First-principles data

Na2MgZrSe4 (P2/m) by mTASK -> calculated widest gap in the density of states around EF 1.706 eV, calculated ε(lowest unoccupied) − ε(highest occupied) 1.706 eV
rhombohedral ordered K₀.₅Na₀.₅HgBr₃ (R3̄, rhombohedral) by LDA -> calculated widest gap in the density of states around EF 1.953 eV, calculated ε(lowest unoccupied) − ε(highest occupied) 1.953 eV
wurtzite InN (P63mc), Rh substituting for In, 1 in 18 by HSE06 (remark: doubtful) -> calculated widest gap in the density of states around EF 0.529 eV [lab value: undoped InN (wurtzite, P63mc): band gap 0.69 eV (298 K)]
rhombohedral BiAlO3 (R3c), Ga substituting for Bi, 1 in 8 by HSE06 -> calculated widest gap in the density of states around EF 4.196 eV, calculated ε(lowest unoccupied) − ε(highest occupied) 4.196 eV
monoclinic MoSmO₄Cl (C2/m, monoclinic) by HSE06 (remark: doubtful) -> calculated widest gap in the density of states around EF 3.229 eV
rhombohedral Cd₇STe₆ (R3m, rhombohedral) by HSE06 -> calculated widest gap in the density of states around EF 1.176 eV, calculated ε(lowest unoccupied) − ε(highest occupied) 1.176 eV
hexagonal TiSiC₂ (P6₃mc, hexagonal), substitutional Zr on the Ti site (Zr(Ti)), 1 out of 8 by HSE06 -> calculated widest gap in the density of states around EF 1.857 eV, calculated ε(lowest unoccupied) − ε(highest occupied) 1.857 eV
Ca4SeTe3 (Cmmm) by HSE06 -> calculated widest gap in the density of states around EF 2.328 eV, calculated ε(lowest unoccupied) − ε(highest occupied) 2.328 eV